Simulation summary

Hf(MeCp)2Me(OMe) adsorbed on hydroxylated α-Al2O3(0001), with 15.3 bridging OH per nm², adsorbed as the whole molecule, 0.73 per square nanometre by rev-vdW-DF2//r²SCAN+rVV10 (remark: not checked against measurements) -> adsorption energy (negative if bound) -0.88 eV
atomic N adsorbed on hydroxylated monoclinic HfO2(-111), with 2.3 terminal OH, 2.3 bridging OH and 2.3 H2O per nm², surface coverage 0.76 /nm² by rev-vdW-DF2//r²SCAN+rVV10 (remark: not checked against measurements; at best metastable, as a reacted form is lower in r2SCAN+rVV10; a bond of the surface opens) -> adsorption energy (negative if bound) -1.86 eV, adsorption energy (against half a free N2 molecule) 3.29 eV
AlCl/Mo(321) by optB88-vdW//rev-vdW-DF2 (remark: the same calculation in rev-vdW-DF2 missed its lab check) -> adsorption energy (negative if bound) -3.48 eV, formation energy (against Al(s), HCl(g) and H2(g)) -3.28 eV
PMe3 adsorbed on α-cristobalite SiO2(101) with 4.9 single silanols per nm², adsorbed as the whole molecule, 0.61 per square nanometre by r²SCAN+rVV10 (remark: this method missed its lab check) -> adsorption energy (negative if bound) -0.69 eV
Si2Cl6 on Si(110) whose top Si atoms each carry one H, adsorbed as the whole molecule, 0.80 per square nanometre by rev-vdW-DF2//r²SCAN+rVV10 (remark: not checked against measurements) -> adsorption energy (negative if bound) -0.38 eV
SiCl4 adsorbed on Ru(0001), with a full layer of H in fcc hollows, coverage 0.99 per nm², intact by vdW-DF2 (remark: not checked against measurements) -> adsorption energy (negative if bound) -0.37 eV
EtSH adsorbed on bare β-Si3N4(0001), adsorbed as the whole molecule, 0.67 per square nanometre by HSE06-D3//r²SCAN+rVV10 (remark: not checked against measurements; the surface is metastable, as it has a lower form; at best metastable, as a reacted form is lower in r2SCAN+rVV10) -> adsorption energy (negative if bound) -2.07 eV
Rh(EtCp)(CO)2 adsorbed on Rh(111) by r²SCAN+rVV10//rev-vdW-DF2 (remark: the same calculation in rev-vdW-DF2 missed its lab check; the slab's lower magnetic state isn't used) -> adsorption energy (negative if bound) -3.89 eV, formation energy (against Rh(s), CH4(g), H2O(g) and H2(g)) 8.80 eV
MoO2Cl2 on the bare copper (100) surface, adsorbed as the whole molecule, 0.99 per square nanometre by rev-vdW-DF2 (remark: the same calculation in r2SCAN+rVV10 missed its lab check; at best metastable, as a reacted form is lower in r2SCAN+rVV10) -> adsorption energy (negative if bound) -1.47 eV